Simulation summary

| compound | case | theory | remark | result |
|---|---|---|---|---|
| cleavage of the Si–C bond in SiF3-CH2SiH3 (model cluster for SiC or SiCO) by aqueous NH2O⁻ | 3 added explicit waters, c(etchant) = 1 mol/L, along the associative path | ωB97M-V/SMD//B3LYP-D4 | this method missed its lab check | ΔG(TS4) vs. separated reactants (H transfer, 25 °C) 58.4 kJ/mol; relative Gibbs energy of intermediate 4 (adduct, 25 °C, separated reactants taken as zero) -32.3 kJ/mol; Gibbs energy of the fifth transition state relative to the separated reactants (Si-C breaks and H transfer, 25 °C) 43.1 kJ/mol; Gibbs energy ΔG of the post-reactive complex relative to the reactants at infinite separation (25 °C) -142.0 kJ/mol |
| reaction of Si(NH2)3–N(CH3)SiH3 (model compound for SiCN) with HF and the H3O⁺ ion that cleaves the Si–N linkage in water | associative route in 1 M pre-associated etchant with 3 extra explicit solvent waters | LC-ωPBE-D3(BJ)/SMD//B3LYP-D4 | this method missed its lab check | G_rel (TS4, Si-F formation, 25 °C, zero at separated reactants) -82.3 kJ/mol; relative Gibbs energy of intermediate 4 (adduct, 25 °C, separated reactants taken as zero) -156.2 kJ/mol; Gibbs free energy of TS6 relative to separated reactants (H transfer, 25 °C) -124.5 kJ/mol; relative free energy ΔG of the adduct intermediate Int6 at 25 °C with the separated reactants taken as zero -132.6 kJ/mol; Gibbs free energy of the Si–N-cleavage TS7 relative to the free reactants at 25 °C -110.7 kJ/mol |
| Si-Si scission by F⁻(aq) (Si model cluster: SiF3-Si(OH)3) | 3 added explicit waters, c(etchant) = 1 mol/L, along the associative path | ωB97M-V/C-PCM//B3LYP-D4 | this method missed its lab check | Gibbs energy of TS4 with respect to the separated reactants at 25 °C, step with Si-O bond formation and H transfer 37.4 kJ/mol; Gibbs energy of the fourth intermediate relative to the separated reactants, with the bond broken and a new group on the center, 25 °C 4.9 kJ/mol; free energy of TS5 (2 H transfers) relative to isolated reactants at 25 °C 22.9 kJ/mol; Gibbs energy ΔG of the post-reactive complex relative to the reactants at infinite separation (25 °C) -172.3 kJ/mol |
| scission of the Si-N bond of Si(NH2)2(OH)-NHSiH3 (a Si3N4 model cluster) by OH⁻ in aqueous solution | 6 added explicit waters, c(etchant) = 1 mol/L, along the associative path | r2SCAN-D4/SMD//B3LYP-D4 | this method missed its lab check | ΔG(TS4) vs. separated reactants (H transfer, 25 °C) 14.1 kJ/mol; relative Gibbs energy of intermediate 4 (adduct, 25 °C, separated reactants taken as zero) 10.2 kJ/mol; Gibbs energy of the fifth transition state relative to the separated reactants, Si-N breaks and H transfer, 25 °C 11.5 kJ/mol; Gibbs energy ΔG of the post-reactive complex relative to the reactants at infinite separation (25 °C) -41.5 kJ/mol |
| OH⁻ attack on a SiF3-NHCH3 cluster representing SiCN with Si–N bond rupture in aqueous medium | 3 added explicit waters, c(etchant) = 1 mol/L, along the associative path | DLPNO-CCSD(T)/CBS//B3LYP-D4 plus ωB97M-V/SMD solvation | this method missed its lab check | relative Gibbs energy of TS4 (Si-N bond breaking, 25 °C, separated reactants set to zero) -58.3 kJ/mol; Gibbs energy ΔG of the post-reactive complex relative to the reactants at infinite separation (25 °C) -106.8 kJ/mol |
| hydrolytic Si–O cleavage facilitated by aqueous H2PO4⁻ in a Si(OSiH3)3-OH cluster representing SiO2 | 3 added explicit waters, c(etchant) = 1 mol/L, along the associative path | r2SCAN-D4/SMD//B3LYP-D4 | this method missed its lab check | relative Gibbs energy of TS4 (Si-O bond breaking, 25 °C, separated reactants set to zero) 54.0 kJ/mol; Gibbs energy ΔG of the post-reactive complex relative to the reactants at infinite separation (25 °C) 15.6 kJ/mol |
| reaction of SiF3–OSi(OH)F2 (model compound for SiO2) with HF and the H3O⁺ ion that cleaves the Si–O linkage in water | associative route in 1 M pre-associated etchant with 3 extra explicit solvent waters | ωB97M-V/SMD//B3LYP-D4 | this method missed its lab check | relative Gibbs energy of TS4 (Si-O bond breaking, 25 °C, separated reactants set to zero) 29.8 kJ/mol; Gibbs energy ΔG of the post-reactive complex relative to the reactants at infinite separation (25 °C) 24.7 kJ/mol |
| Si-O bond breaking by acid hydrolysis (H3O⁺, aqueous) in the Si(OH)2F-OSi(OH)3 cluster model of SiO2 | A-type (associative) path, +1 explicit H2O, 1 M etchant | DLPNO-CCSD(T)/CBS//B3LYP-D4 plus ωB97M-V/SMD solvation | this method missed its lab check; no saddle was found, so a constrained structure stands in for it; in ωB97M-V/SMD it lies below a neighboring minimum, so is no barrier from that side; with so few waters the separated reactants lie too high, so the etchant seems too reactive | relative Gibbs energy of TS4 (Si-O bond breaking, 25 °C, separated reactants set to zero) 91.5 kJ/mol |